First-principles data

We ran HSE06 on r²SCAN geometries on an O atom (bonded to 2 In, 1 Ga and 1 Zn; 3.90 Å from the defect) at an O vacancy (charge 0; the missing O was bonded to 2 Ga and 1 Zn; nearest metals Ga at 1.4 Å, Zn at 1.4 Å, Ga at 2.1 Å, Zn at 3.5 Å and Zn at 3.6 Å) in a-InGaZnO4 cooled at a rate of 3 × 10¹² K/s (remark: such values missed their lab check; a learned potential made the glass) and found that its C_Q (e²qQ/h) of ¹⁷O is -2.67 MHz.